bond-breaking step that turns adsorbed CH3O into adsorbed HCHO plus hydrogen adatom on Co/Si-terminated CoSi(100) | harmonic transition-state theory on RPBE//rev-vdW-DF2 | log10 of the forward rate constant in s⁻¹ at 200 °C: 5.4 | log10 of the forward rate constant in s⁻¹ at 300 °C: 6.6 | log10 of the forward rate constant in s⁻¹ at 400 °C: 7.5 | log10 kb (s⁻¹ per site, unit coverages) at 300 °C: 11.4
one Ga atom on unsupported monolayer h-BN with a hole formed by removing one N and its three neighbours, its 6 rim atoms each bonded to one H, where the adatom comes to rest | r²SCAN+rVV10 (remark: this method missed its lab check) | distance from the sheet's mid-plane: 2.57 Å
single interstitial Mo atom in a-HfSiO4, q = 0, cell-to-cell mean | DFT (r2SCAN) (remark: not checked against measurements; a learned potential made the glass; charge or spin leaves the guest in some cells; an electronic state is unsure) | migration barrier over 10 Å from the lowest-energy site: 2.07 eV
InGaZnO4 in the amorphous state, Zn atom (bonded to 4 O; 3.15 Å from the defect) at an O vacancy holding two H (charge 0; as two H on metals; the missing O was bonded to 3 In and 1 Zn; nearest metals In at 1.8 Å, Zn at 2.0 Å, In at 2.2 Å, In at 2.6 Å and Ga at 3.5 Å) | DFT (r2SCAN) (remark: not checked against measurements; a learned potential made the glass; includes a lasting rearrangement of the glass; with the core hole its sign may differ) | initial-state Zn 1s core-level shift (CLS) from the mean Zn binding energy in the defect-free film: 0.04 eV | ΔEB(Zn 1s, initial state) with respect to the same site in the defect-free cell: -0.23 eV
AlN(10-10) with NH2 on every surface Al and H on every surface N, one per atom, reaction N-AlMe(OiPr)* + NH3 + NH3 → N-Al(NH2)(OiPr)* + CH4 + NH3 (co-reactant's ligand exchange; following N-H* + AlMe2(OiPr) → N-AlMe(OiPr)* + CH4; the grafted Al is bonded to one N and one NH2 of the surface), cell cross-section 0.93 nm² parallel to the surface | RPBE//r²SCAN+rVV10 (remark: not checked against measurements) | binding energy of both co-adsorbed molecules before reaction, negative if bound: 0.04 eV | energy of reaction between isolated reactants and isolated products: -0.83 eV | reaction energy ΔE, separated reactants → separated products, at the most favorable site found: -1.07 eV | energy of the adsorbed products relative to the separated reactants, before desorption: -0.57 eV | energy change on desorption of both gaseous reaction products: -0.26 eV
SiO2 (amorphous, dried, strained exposed Si, 1.4 free OH/nm²), BCl3 adsorbed, cell footprint 1.45 nm² | transition-state theory on optB88-vdW//r²SCAN+rVV10 (remark: not checked against measurements; one patch of a glass that a learned potential made; the slab has a lower form) | activation energy for molecular desorption from the Arrhenius equation at 250 °C: 0.49 eV | 150 °C rate constant for desorption as the intact molecule, as log10(k/s⁻¹): 10.9 | 250 °C rate constant for desorption as the intact molecule, as log10(k/s⁻¹): 12.0 | 350 °C rate constant for desorption as the intact molecule, as log10(k/s⁻¹): 12.8
m-O2Zr, lanthanum incorporated on the zirconium sublattice, ground-state configuration in each charge state | hybrid DFT (HSE06) (remark: not checked against measurements) | lowest principal value of the force dipole tensor at defect charge q = -1, Fermi level at the top of the valence band (positive when it dilates the crystal): 12.8 eV | middle principal elastic dipole moment at charge -1, Fermi level at VBM (sign convention: positive expands the crystal): 18.8 eV | largest eigenvalue of the defect force-dipole tensor at charge -1, with the Fermi level at the valence band edge (positive when the defect expands the lattice): 24.0 eV
zinc-blende Si0.5Ge0.5, hydrogen at an interstitial site, chemically ordered alloy, total spin moment of 0 μ_B in the +1 charge state and 1 μ_B in the 0 charge state, with the 0 state in a metastable geometry | DFT (r2SCAN) (remark: one charge is never the lowest (negative U); such energies were too low in their lab check) | vertical emission energy for recombination of a conduction band electron with the defect in charge state +1: 0.16 eV | vertical excitation energy from the defect level to the CBM, initial charge state 0: 0.26 eV | photon energy of vertical emission on hole capture at charge 0, if radiative: 0.51 eV | vertical excitation energy from the VBM to the defect level, initial charge state +1: 0.61 eV
bare Pt(111), (benzene)(1,3-cyclohexadiene)ruthenium adsorbed, 1.07 nm² cell, gas at 10 Pa | transition-state theory on optB88-vdW//r²SCAN+rVV10 (remark: not checked against measurements; a lower, reacted state exists; its electronic state is in doubt) | log₁₀ of the equilibrium fractional surface coverage of the undissociated molecule at 250 °C, reactions excluded: -0.6
reactant complex of the gas-phase reaction HfCpCl3 + Si(OH)(OSiH3)3 → Hf(OSi(OSiH3)3)Cl3 + CpH, singlet; second reactant: a molecular model of a lone silanol; surface modeled: silica | ωB97X-D3(BJ) | hydrogen–carbon distance for the bond that the reaction forms: 3.39 Å | H-C Mayer bond order (bond formed by the reaction): 0.00
oxygen vacancy with 2 incorporated hydrogen atoms near the interface of amorphous Al2O3 on amorphous InGa3Zn2O8, at a depth of 5.2 Å in amorphous Al2O3 from interface 1 | DFT (r2SCAN) (remark: one site in one model; one charge is only metastable; the same calculation in HSE06 missed its lab check) | (+2/+1) charge transition level above the VBM of amorphous InGa3Zn2O8: 4.72 eV | (+2/0) charge transition level above the VBM of amorphous InGa3Zn2O8: 2.97 eV
gaseous SnEtCl3, name: trichloro(ethyl)tin | ωB97X-D3(BJ) | ZPE correction: 1.894 eV